formula & space group & theory & ΔEf [eV per atom] \\
\hline
Li3NbSeTe3 & R3m & PBEsol & -0.62 \\